Simulation summary

| Formula | Space group | Case | Functional | Electronic DOS in a window of about ±0.4 eV centered on the Fermi energy [states/eV per atom] |
|---|---|---|---|---|
| Mg3Pt3In2 | P63/mcm | neutral Mg-on-In antisite, 32-atom cell | GGA-PBEsol | 0.371 |